rock salt zirconium monosulfide was studied in DFT-r2SCAN, where its formation energy from the elements equals -1.56 eV/atom.
Experiment gives InN (P63mc) a formation enthalpy of -4.6 kcal/mol (wurtzite, 298 K). wurtzite InN (P63mc) was studied in DFT-r2SCAN, where its formation energy from the elements equals -0.10 eV/atom.
Within DFT-r2SCAN, NiCaGe2 (Cmcm) is found to have a G of 43 GPa and a tensile modulus of 110 GPa.
Within DFT-r2SCAN, Sc6Si10O29 (P-1) is found to have a high-frequency dielectric constant of 3.16, a lowest Γ-point optical vibrational wavenumber of 69 cm-1 and a highest zone-centre phonon wavenumber with the longitudinal-optical (LO) correction of 1204 cm-1.
TaAuCu2Te4 (P-42m) was studied in DFT-r2SCAN, where its G equals 21 GPa and its tensile modulus equals 52 GPa.
Re2TaTi (P3m1) was studied in DFT-r2SCAN, where its volume per atom equals 16.3 Å³/atom.
Within r2SCAN+rVV10, InSiAsSe (R3m) is found to have a magnetic moment per atom of 0.00 Bohr magnetons per atom.
SnMn2Te4 (Pnma) was studied in r2SCAN+rVV10, where its formation energy from the elements equals -0.36 eV/atom.